Task: estimate the HSE06 result for a vacant Si site near the interface of SiO$_{2}$ on 4H-SiC(1$\bar{1}$00) (4H-SiC, 1.1 Å in from interface 2, bonding 3 C + 1 O) (remark: one site in one model; the defect moves or rebonds away from this site; this method missed its lab check).
Answer: C$\bar{1}$3 isotropic hyperfine constant (A$_{iso}$) on the maximum-spin atom, charge state 0 71.0 MHz